Simulation summary

Q: What does PBE+D3(BJ) give for trigonal SnPtSSe₃ (space group P3m1, No. 156) (remark: doubtful: it relaxed to a cell whose proportions differ from the given one's by over 8%)?
A: The electronic DOS in a window of about ±0.2 eV centered on the Fermi energy is 0.137 states/eV per atom.

Task: estimate the DFT (PBEsol) result for Cd2AsI (space group R3m).
Answer: unit cell dimension a 4.480 angstrom, cell length c 22.54 angstrom, crystal density 5.425 g cm⁻³ and avg. NN distance rNN 2.662 angstrom

Task: estimate the DFT (PBE) result for Y2BiO2 (space group I4/mmm) (+1.5% biaxial strain in the (001) plane).
Answer: total energy per atom referenced to zero strain 4.779 meV/atom and mean biaxial stress (tension positive) 2.542 GPa

Q: What does MACE-MPA-0 (machine-learned potential) give for rhombohedral ordered In₀.₇₅Ga₀.₂₅As (space group R3m, No. 160) (biaxial ε∥ = -0.8%, (0001) plane)?
A: The average volume per atom is 28.0 Å³ per atom.

Q: What does DFT (r2SCAN) give for rhombohedral PtNi₃Ga₄ (space group R3, No. 146)?
A: The electronic DOS in a window of about ±0.2 eV centered on the Fermi energy is 0.307 states/eV per atom.

Q: What does PW91 give for hexagonal Au₂AgInSn (space group P6̄m2, No. 187)?
A: The electronic DOS in a window of about ±0.2 eV centered on the Fermi energy is 0.346 states/eV per atom.

Q: What does DFT (PBEsol) give for a 2D form of PbO (biaxially strained in plane by +3%)?
A: The calculated smallest direct gap is 2.262 eV.

Task: estimate the PET-OMat-S (machine-learned potential) result for IrPdNi2Si4 (space group Pm).
Answer: average volume per atom 13.5 Å³ per atom

Task: estimate the DFT (PBEsol) result for rhombohedral KNa₄AgSb₂ (space group R3̄m, No. 166).
Answer: directionally averaged hole effective mass (harmonic mean) 0.367 m0

Task: estimate the SCAN result for beta-MoB2 (space group R-3m).
Answer: calculated band gap 0.00 eV
When MoB2 (hexagonal, P6/mmm) is measured, the band gap is 0 eV (metallic, no gap).

Task: estimate the DFT (r2SCAN) result for tetragonal PbAg₂O₂ (space group I4₁/amd, No. 141).
Answer: formation enthalpy -0.46 eV atom⁻¹

Q: What does DFT (PBE) give for beta-tin Si (space group I4₁/amd, No. 141) (under uniaxial strain of +1.5% in the [110] direction) (remark: without LO-TO splitting)?
A: The maximum zone-center phonon frequency (no LO-TO splitting) is 320 cm-1.
When unstrained Si (diamond, Fd-3m) is measured, the highest zone-centre phonon is 521 cm⁻¹ (Raman scattering).

Q: What does PET-OMAD-S (machine-learned potential) give for tetragonal ordered W₀.₈₇₅Mo₀.₁₂₅ (space group P4̄m2, No. 115) (under uniaxial strain of +0.8% in the [001] direction)?
A: The total energy per atom referenced to zero strain is 1.413 meV/atom and the uniaxial stress (tension positive) is 3.484 GPa.

Q: What does DFT (PBEsol) give for cubic Mg₄TiSnO₈ (space group F4̄3m, No. 216)?
A: The low-frequency dielectric constant is 10.0.

Q: What does DFT (PBE) give for rhombohedral K (space group R3̄m, No. 166)?
A: The electronic DOS in a window of about ±0.2 eV centered on the Fermi energy is 0.803 states/eV per atom and the structural energy difference ΔE relative to the bcc phase is -4.21 meV/atom.

Task: estimate the Stillinger-Weber (force field) result for a 2D form of MoSSe.
Answer: lowest zone-center optical phonon frequency (negative if imaginary) 134.1 cm-1